Computed values

We ran PET-OMAD-S (machine-learned potential) on tetragonal lead metastannate (PbSnO3) (space group P4mm, No. 99) (remark: without LO-TO splitting) and found that its ω_max(Γ) is 633 cm^-1.